Calculations on Si(100)-(2×1), with one H on each dimer atom, after replacing 3.4 H per nm² by Cl (1.18 nm² cell) with HSE06//r2SCAN+rVV10 (remark: r2SCAN+rVV10 missed its lab check on level shifts) yield a highest occupied energy level of the slab with respect to vacuum of -6.18 eV and a conduction band minimum of the slab relative to vacuum of -4.37 eV.
Calculations on the etch step (*O)3SiF + CHF3(g) → (*O)2SiF2 + *OCHF2 (CHF3 breaking the Si-O back bond) on (101) surface of α-cristobalite SiO2 with 4.9 fluorine atoms per square nanometer (1.63 nm² slab model) with r2SCAN+rVV10 yield a highest occupied level of the slab relative to the vacuum level before reaction of -9.39 eV, an E_LUMO (slab, before reaction, vs. vacuum) of -2.33 eV and an out-of-plane dipole change per cell at the transition state (relative to the surface before reaction, positive outwards) of 0.95 e Å.
Calculations on the etch step (*N)2SiF2 + HCl(g) → (*N)SiClF2 + *NH (HCl breaking the Si-N back bond; once the site has reacted with 1 HF) on amorphous Si3N4 terminated with 4.3 F atoms and 4.3 NH groups per nm² (at the silicon atom that originally has 1.58 and 1.58 Å Si-F bonds and 1.72 and 1.74 Å Si-N bonds, losing the 1.72 Å bond, 1.16 nm² per cell) with r2SCAN+rVV10 (remark: one patch of a glass that a learned potential made; one site of one small amorphous model; the surface is metastable, as it has a lower form) yield a highest occupied level of the slab relative to the vacuum level before reaction of -6.28 eV and an E_LUMO (slab, before reaction, vs. vacuum) of -2.10 eV.